At the HSE06 hybrid DFT level, Ni₄CoAl₅ (space group P4/mmm) shows a D(E) averaged from about 0.2 eV below to about 0.2 eV above EF of 0.285 states/eV per atom, a Hill-averaged shear modulus GH of 73.11 GPa, a Hill-averaged Young's modulus of 192.8 GPa, an elastic tensor component C11 of 236.8 GPa, an elastic tensor component C12 of 133.7 GPa and an elastic tensor component C13 of 163.6 GPa.

According to r²SCAN+D4+SOC, C₁₂H₈AuN₅O₃ (space group C2) (+1.5% (001) biaxial strain) has an energy difference ΔE with respect to the unstrained lattice of 0.485 meV per atom and a half-trace of the in-plane stress tensor (compression negative) of 0.449 GPa.